Computed values

rigid-ion Morse (force field) run on SrCa3O4 (space group Pm-3m) finished: energy of mixing from SrO and CaO in the Fm-3m structure = 45.14 meV/atom
RPA@r2SCAN run on ordered Sr0.5Ca0.5O (space group P4/mmm, No. 123) finished: energy of mixing from SrO and CaO in the Fm-3m structure = 48.38 meV/atom